| crystal | space group | system | method | remark | result |
|---|---|---|---|---|---|
| cubic zirconium nitride (001) | - | t_film = 13.7 Å | BLYP | doubtful: it includes the strain energy of another functional's geometry | γ_surf 1.02 J m-2 |
| WMo (110) | P4/mmm | t_film = 6.7 Å | WC | - | near-Fermi-level density of states (DOS, window half-width ≈ 0.2 eV) 1.027 states/eV per atom |